Calculations on an H atom (neighbours Zn at 1.67 Å (which has 3 O), In at 1.84 Å (5 O); nearest O at 2.54 and 2.57 Å) at interstitial H (charge -1; as H on metal; nearest metals Zn at 1.7 Å, In at 1.8 Å, Ga at 3.0 Å, Zn at 3.0 Å and Ga at 3.5 Å) in InGaZnO₄ quenched into the amorphous state at 270 K ps⁻¹ with HSE06 on r²SCAN geometries (remark: such values missed their lab check, which had only other elements; a learned potential made the glass; usually not the lowest form at this charge) yield a quadrupolar coupling C_Q(²H) of 0.078 MHz and an asymmetry η_Q of the quadrupole coupling tensor of 0.17.